We ran DFT-r2SCAN on the (103) Mn3Cu surface (space group P4/nmm) and found that its surface energy γ is 1.75 J m⁻².
We ran r2SCANh on ordered Ga0.5Al1.5O3 (space group Ia-3) and found that its average volume per atom is 9.0 Å^3/atom.